Calculated properties

wurtzite-structure Zn₀.₆₇Mg₀.₃₃O with 16.7% of its cation sites occupied by Ca, stress-free, Zn₂₄Mg₁₆Ca₈O₄₈ SQS supercell, one configuration, monodomain by LDA (remark: the same calculation in r2SCAN+rVV10 missed its lab check) → piezoelectric modulus d33 37.2 pm/V, piezoelectric modulus d31 -15.2 pm/V, piezoelectric modulus d15 -10.6 pm/V, clamped-film piezoelectric coefficient d33,f along c 13.43 pm/V
zinc-blende Ge₀.₅Si₀.₅, Au incorporated on the Ge sublattice (AuGe), modeled as ordered, charge state q = +1 by HSE06 (remark: rough, as its electronic state depends on the k-points; rough, as an atom is too loosely held to be harmonic; the force constants are rough) → Au self-force constant along the softest principal axis 7.6 eV/Å², Au self-force constant in the principal direction of intermediate stiffness 7.6 eV/Å², on-site force constant of Au along the stiffest direction 12.7 eV/Å²
monoclinic zirconia (P2₁/c, No. 14), Ta–Y complex (TaZr–YZr), charge -1, spin 1/2, about C1 symmetry, nucleus: O with 1 Zr at 2.01 Å, 1 Ta at 2.03 Å and 1 Y at 2.29 Å, 2.03 Å from the atom with the most spin by r2SCAN on HSE06 geometries → electric quadrupole interaction constant eQV_zz/h of O-17 -1.62 MHz, net spin within the atom's Voronoi cell 0.030 electrons
aluminum grain boundary diffusion in fcc copper at the Σ9 (114)[11̄0] symmetric tilt GB by r²SCAN (remark: this method missed its lab check) → ΔE_seg (reference: most stable solute site in bulk Cu, negative = segregation favored) -0.09 eV
In-Ga-Zn oxide (amorphous, 2:3:1 metal atomic ratio), O atom (bonded to 1 In, 1 Ga and 1 Zn at 1.90 to 2.15 Å), quenched, defect-free, sample ID 3 by HSE06 on r2SCAN geometries (remark: such values missed their lab check; a learned potential made the glass) → C_Q(¹⁷O) 3.04 MHz
baddeleyite-type hafnium oxide, Sn–Zr complex (SnHf–ZrHf), charge -2, atom: Zr with 7 O at 1.98 to 2.28 Å, part of the defect by r2SCAN ΔSCF (remark: such values missed their lab check, which had only other elements; less sure, as charge may have moved towards the hole) → Zr 3d XPS chemical shift vs. Zr on the Hf site (q = 0) -0.94 eV, Zr 3d XPS shift due to final-state effects (referenced to zirconium substituting for hafnium in the 0 charge state) -0.36 eV
3C-silicon carbide, F incorporated on the C sublattice (FC), total magnetization (μB): 0 for q = +3, 1 for q = +2 by HSE06 (remark: such values missed their lab check) → PL band width W(0 K) for electron capture by the +3 state 0.27 eV, emission FWHM at 0 K for hole capture in charge state +2 0.30 eV
amorphous SiO₂ bearing 2.1 trimethylsiloxy (OSiMe3) groups and 2.1 OH per nm², C atom (in C2HF3O2; bonded to 2 O and C, and to C of the surface) of reacted CF3COOH (turned into C3H4F3O2 (with CH3 from the slab, on Si)), 0.69 nm⁻² coverage by PBEsol ΔSCF on r2SCAN+rVV10 geometries (remark: its lab check passed, but had no case like this; one small patch, and a learned potential made the glass; the surface is metastable, as it has a lower form; other products may be lower) → C 1s BE (vs. E_vac of the adsorbate-free surface, one-point calibration to experiment) 293.39 eV
palladium silicide (P6̄2m, No. 189), Reᵢ diffusion by optB86b-vdW on r2SCAN geometries (remark: not checked against measurements; a lower path may be missing) → diffusion barrier along [001] 2.71 eV, dissolution energy of Re at the rate-limiting saddle point (reference: bulk rhenium) 5.22 eV, direct interstitial hopping barrier (no intermediate substitutional configuration) 2.65 eV
wurtzite ZnO with Cd on 8.33% of the cation sites, (0001) film at -2% biaxial strain, one quasi-random Zn44Cd4O48 cell, single domain by r2SCAN+rVV10 → frozen-ion piezoelectric stress coefficient e33 -0.72 C/m², internal-strain term of e33 1.85 C/m², clamped-ion elastic stiffness C33 336 GPa
clean anatase TiO₂(101), top Ti atom (originally bonded to 5 O) carrying 2 CF3COO (the surface has 2 H on its O atoms), cell area 1.55 nm² by r2SCAN+rVV10 (remark: a state may be metastable) → Bader net atomic charge (NAC) of Ti 2.35 e, total ligand charge by Bader partitioning -1.41 e, displacement of the Ti atom away from the surface 0.47 angstrom, shortest bond length between the Ti atom and the surface 1.78 angstrom, number of bonds still linking the Ti atom to the surface 5
gaseous TeMePh⁺, doublet, cation of: methyl(phenyl)tellurium by ωB97X-D3(BJ) → zero-point vibrational energy (ZPVE) 3.498 eV
interstitial O near the interface of amorphous HfO2 on amorphous Al2O3, 5.5 Å into the amorphous Al2O3 from interface 1, bonded to 1 Al + 1 O at charge +1, bonded to 3 Al at charge -2, Fermi level at the VBM of amorphous HfO2, against O2 molecules by HISS (remark: one site in one model; not checked against measurements) → E_f (q = +1) -0.10 eV, E_f (q = 0) 1.42 eV, E_f (q = -1) 3.75 eV
the reaction Al(CH3)2* + RuCl2(CO)3* → Al(CH3)2Cl* + RuCl(CO)3* on Al/Ru-terminated RuAl(110) by harmonic transition-state theory on rev-vdW-DF2 (remark: this method missed its lab check on barriers; the saddle is only one stage's, and another may be higher; the barrier may be too low, as DFT didn't follow the whole path; the barrier may be far too high, as the path may not begin at the reactant's lowest pose; DFT didn't follow the whole path) → base-10 logarithm of the per-site forward rate constant in s⁻¹ at 200 °C and unit coverages -14.0, base-10 logarithm of the per-site forward rate constant in s⁻¹ at 300 °C and unit coverages -9.6, base-10 logarithm of the per-site forward rate constant in s⁻¹ at 400 °C and unit coverages -6.6, lg(k_rev/s⁻¹) at 300 °C, site-normalised, unit coverages -14.5
Ga-Zn-O in the amorphous phase (Ga:Zn at. ratio 1:2), O atom (bonded to 1 Ga and 3 Zn; 3.33 Å from the defect) at interstitial H (charge +1; as a hydroxyl; nearest metals Ga at 2.2 Å, Ga at 2.4 Å, Zn at 2.5 Å, Zn at 2.7 Å and Zn at 2.9 Å) by r²SCAN (remark: not checked against measurements; a learned potential made the glass; without the cell's charged background, about 0.2 eV higher per unit of positive charge; with the core hole its sign may differ) → ΔE_B(O 1s, initial state) with respect to the pristine-film O average 0.57 eV, defect-induced initial-state shift in the O 1s binding energy of the same atom 0.28 eV
cubic scandium oxide, N–Zr complex (NO–ZrSc), charge 0, on the Sc site with 6 O at 2.08 to 2.16 Å, atom: N with 1 Zr at 2.02 Å and 3 Sc at 2.08 to 2.16 Å, part of the defect by r²SCAN → ground-state partial charge on nitrogen from Bader analysis -1.71 e